r²SCAN on HSE06 geometries predicts that an osmium-for-hafnium substitution (Os_{Hf}) in m-HfO2 (charge +2, spin 1, about C1 symmetry, nucleus: O with 1 Os at 2.09 Å, 3 Hf at 2.22 to 2.30 Å and 2 O at 2.38 to 2.39 Å, 2.09 Å from the atom with the most spin) has a ¹⁷O quadrupolar coupling constant C_Q of -6.24 MHz and a site spin magnetisation (Voronoi-cell integration) of 0.013 electrons.